formula, symmetry, theory, r2SCAN band gap with spin-orbit coupling [eV]
TlSb3F18, P-3, r²SCAN + spin-orbit coupling, 3.50